Formula, Case, Method, Remark, ⁷¹Ga quadrupole coupling constant (C_Q) [MHz], ηQ
low-density amorphous InGaZnO4 (5.24 g/cm³), "Ga atom (bonded to 4 O at 1.83 to 1.91 Å) (the lower in coupling of 2 such), quenched sample no. 7, free of defects", r²SCAN, such values missed their lab check; a learned potential made the glass, -15.4, 0.80